Calculated properties

r²SCAN gives Co2YSb2 (space group I4/mmm) (remark: without LO-TO splitting) a highest Γ-point phonon frequency of 264 1/cm.
r2SCAN+D3(BJ) predicts that C7H3F2Bi (space group P21/m) (remark: doubtful) has a unit-cell parameter a of 3.499 Å and a lattice parameter c of 13.19 Å.
r²SCAN gives C6H2Al2Cl2O4 (space group P-1) an electron band mass of 1.95 m_0.
HSE gives GaB2NP2 (space group P3m1) a calculated E_gap of 1.94 eV.
r²SCAN predicts that CaPb3Ge2O8 (space group C2) (-0.5% uniaxial strain along [010]) has an energy difference ΔE with respect to the unstrained lattice of 0.137 meV per atom and a uniaxial tensile stress (negative in compression) of -0.582 GPa.
r2SCAN+rVV10 predicts that RbIF (space group I4/mmm) has a cell volume per atom of 29.5 A^3/atom.
HSE predicts that YAg2Pb2 (space group I4/mmm) has a calculated E_gap of 0.00 eV.
WC gives NaSbF6 (space group Fm-3m) an electron band mass of 0.96 m_0.